First-principles data

| Formula | Symmetry | System | Functional | Remark | Result |
|---|---|---|---|---|---|
| Ca₂CuNi₃Si₂ | P3m1, no. 156 | (112̄0) slab, d_slab = 9.9 Å | PBEsol | - | γ_surf 1.56 J/m^2 |
| CdS₄Se₂Zn₅ | Pm, no. 6 | neutral S antisite on the Se site (site 1 of 2), 24 atoms per supercell | BEEF-vdW | - | calculated widest DOS gap near the Fermi level EF 1.421 eV; calculated gap between the highest occupied and lowest unoccupied levels 1.421 eV |
| Bi5SbSe3Te6 | - | neutral Se-on-Te antisite (site 4 of 6) in a sheet, 30-atom cell | HISS+SOC | - | calculated widest DOS gap near the Fermi level EF 0.528 eV; calculated gap between the highest occupied and lowest unoccupied levels 0.528 eV |
| CsP₃Zn₄ | P4/mmm, no. 123 | - | optB88-vdW | - | calculated gap between the highest occupied and lowest unoccupied levels 0.073 eV |
| monoclinic wolframite-type cupric tungstate | - | (010) slab, d_slab = 11.0 Å | HSEsol | not the ground state; doubtful: it includes the strain energy of another functional's geometry | γ_surf 1.07 J/m^2 |
| GeTe₂Y₃ | C2/m, no. 12 | Cl replacing Te (site 1 of 3), substituted fraction x = 1/12 | HSE06 | - | DOS near EF (about ±0.4 eV) 0.301 states/eV per atom |
| O1-nickel(IV) oxide | - | Pd replacing Ni, substituted fraction x = 1/18 | r²SCAN+rVV10 | - | energy of substitution 1.70 eV |
| Cu₂SnZr | P6₃/mmc, no. 194 | (101̄0) slab, d_slab = 11.1 Å | HSE12s | - | workfunction 3.37 eV |
| NbScSi | P4/nmm, no. 129 | (100) slab, d_slab = 5.8 Å | PET-OMAD-S (machine-learned potential) | - | γ_surf 2.02 J/m^2 |
| Co₂GaSn₃ | Fmm2, no. 42 | - | LDA | - | DOS near EF (about ±0.4 eV) 0.724 states/eV per atom |
| CrK₃O₈ | I4̄2m, no. 121 | - | OFR2 | - | maximum local spin moment 1.130 μ_B |
| GeTe₄Zn₂ | I4̄2m, no. 121 | neutral Ge vacancy, 35 atoms per supercell | r²SCAN50 | - | calculated widest DOS gap near the Fermi level EF 3.691 eV; calculated gap between the highest occupied and lowest unoccupied levels 3.691 eV |